Crystal  Symmetry  Method  Result
Zr3CN2  P-3m1  r2SCAN meta-GGA  ρλ along the worst axis 9.32 ×10⁻¹⁶ Ω m²
Hf4ZnAl  C2/m  r2SCAN meta-GGA  plasma energy 3.90 eV; Fermi velocity vF (rms) 4.59 ×10⁵ m/s; bulk resistivity × electron mean free path 15.8 ×10⁻¹⁶ Ω m²; minimum plasma energy ħω_p 2.59 eV; largest principal value of ωp 4.63 eV; figure of merit ρλ along the optimal transport axis 11.2 ×10⁻¹⁶ Ω m²